Computed values

| formula | space group | case | theory | enthalpy of solution of Cu [eV] | enthalpy of solution of Cu at saturation [eV] | volume change per Cu solute atom [Å^3] | change in heat of solution ΔH_sol on going from the elemental reference to saturation [eV] |
|---|---|---|---|---|---|---|---|
| TaNb3N4 | P-6m2 | dilute Cu solute | r²SCAN | 2.47 | 2.47 | -2.1 | 0.00 |
| CsK2 | No. 227 | dilute-limit Cu incorporation | GGA-PBEsol | 1.74 | 1.74 | -112.4 | 0.00 |